Computed values

C9H12Cu2N8O3 in P-1 | r2SCAN+rVV10 | net magnetic moment μ: 0.00 μB per atom
Sc$_2$Sn in Pnma, #62 | DFT (r2SCAN) | net magnetic moment μ: 0.04 μB per atom
AgCuO$_2$ in P6$_3$/mmc, #194 | r2SCAN+U | net magnetic moment μ: 0.00 μB per atom
O3-type sodium titanium disulfide | DFT (r2SCAN) | net magnetic moment μ: 0.00 μB per atom
CoNi$_4$Cu in P4/mmm, #123 | DFT (r2SCAN) | net magnetic moment μ: 0.73 μB per atom
NbNi$_9$As$_2$ in P4/mmm, #123 | DFT (r2SCAN) | net magnetic moment μ: 0.16 μB per atom
Mn3FeGe2 in Ibam | DFT (r2SCAN) | net magnetic moment μ: 0.00 μB per atom
Zr$_3$FeGa$_3$ in C2/m, #12 | DFT (r2SCAN) | net magnetic moment μ: 0.00 μB per atom